DFT results

SnSiTe3 (space group C2/m, No. 12)
functional: r2SCAN+rVV10
calculated lowest direct bandgap including spin-orbit interaction: 0.44 eV

K2SnS2 (space group P21/c, No. 14)
functional: r2SCAN+rVV10
calculated lowest direct bandgap including spin-orbit interaction: 1.52 eV

LiTl4I5 (space group R-3m, No. 166)
functional: r2SCAN+rVV10
calculated lowest direct bandgap including spin-orbit interaction: 2.09 eV

LiTaIrGa (space group F-43m, No. 216)
functional: r2SCAN
calculated lowest direct bandgap including spin-orbit interaction: 1.65 eV

K2TlAuCl6 (space group P-1, No. 2)
functional: r2SCAN+rVV10
calculated lowest direct bandgap including spin-orbit interaction: 1.09 eV

LaCuSnSe3 (space group Cmcm)
functional: r2SCAN+rVV10
calculated lowest direct bandgap including spin-orbit interaction: 1.52 eV

Ra6ThO8 (space group Fm-3m, No. 225)
functional: r2SCAN
calculated lowest direct bandgap including spin-orbit interaction: 2.55 eV

K2BaBiH (space group P4/mmm)
functional: r2SCAN+rVV10
calculated lowest direct bandgap including spin-orbit interaction: 0.42 eV

PaMnH6 (space group R-3m)
functional: r2SCAN
calculated lowest direct bandgap including spin-orbit interaction: 0.92 eV

SrCaHfTiO6 (space group F-43m)
functional: r2SCAN
calculated lowest direct bandgap including spin-orbit interaction: 3.00 eV

Zn2SnGeN4 (space group Pmn21, No. 31)
functional: r2SCAN
calculated lowest direct bandgap including spin-orbit interaction: 1.03 eV

RbNiPaSe3 (space group Cmcm)
functional: r2SCAN+rVV10
calculated lowest direct bandgap including spin-orbit interaction: 0.49 eV

LiInThBr6 (space group P-31c, No. 163)
functional: r2SCAN+rVV10
calculated lowest direct bandgap including spin-orbit interaction: 2.82 eV

Li2TlLaO4 (space group I-42m)
functional: r2SCAN
calculated lowest direct bandgap including spin-orbit interaction: 2.41 eV

Mg2TaNi3Sb3 (space group Cc)
functional: r2SCAN
calculated lowest direct bandgap including spin-orbit interaction: 0.56 eV

SrCaSn (space group P4/nmm, No. 129)
functional: r2SCAN
calculated lowest direct bandgap including spin-orbit interaction: 0.69 eV

CsIr(SO4)2 (space group C2/m)
functional: r2SCAN
calculated lowest direct bandgap including spin-orbit interaction: 2.19 eV

LaPtI (space group P-3m1)
functional: r2SCAN+rVV10
calculated lowest direct bandgap including spin-orbit interaction: 1.28 eV

CaICl (space group Pnma)
functional: r2SCAN+rVV10
calculated lowest direct bandgap including spin-orbit interaction: 4.35 eV

Hg(PF6)Cl (space group C2, No. 5)
functional: r2SCAN+rVV10
calculated lowest direct bandgap including spin-orbit interaction: 2.73 eV

LiI (space group P63/mmc, No. 194)
functional: r2SCAN+rVV10
calculated lowest direct bandgap including spin-orbit interaction: 4.84 eV
expt.: LiI (Fm-3m): band gap 5.9 eV

KHgSbTe3 (space group Cmc21, No. 36)
functional: r2SCAN+rVV10
calculated lowest direct bandgap including spin-orbit interaction: 0.63 eV

CsLaMgTe3 (space group Cmcm, No. 63)
functional: r2SCAN+rVV10
calculated lowest direct bandgap including spin-orbit interaction: 2.10 eV

RbBa2SbO5 (space group Immm, No. 71)
functional: r2SCAN
calculated lowest direct bandgap including spin-orbit interaction: 3.31 eV

C2H3O7PU (space group P21/c)
functional: r2SCAN+rVV10
calculated lowest direct bandgap including spin-orbit interaction: 2.27 eV

Li3Sr2TaN4 (space group Pnnm, No. 58)
functional: r2SCAN
calculated lowest direct bandgap including spin-orbit interaction: 2.55 eV

K2SrHfTe4 (space group P2/m, No. 10)
functional: r2SCAN+rVV10
calculated lowest direct bandgap including spin-orbit interaction: 0.47 eV

SrCaPbCl6 (space group P42nm, No. 102)
functional: r2SCAN+rVV10
calculated lowest direct bandgap including spin-orbit interaction: 4.02 eV

Tl3Y2ScS6 (space group C2/m)
functional: r2SCAN+rVV10
calculated lowest direct bandgap including spin-orbit interaction: 1.75 eV

Cs4Sn3Br10 (space group I4/mmm, No. 139)
functional: r2SCAN+rVV10
calculated lowest direct bandgap including spin-orbit interaction: 0.64 eV

elpasolite Rb2KBiF6
functional: r2SCAN
calculated lowest direct bandgap including spin-orbit interaction: 4.53 eV

Y2SiI2 (space group P-3m1, No. 164)
functional: r2SCAN+rVV10
calculated lowest direct bandgap including spin-orbit interaction: 0.62 eV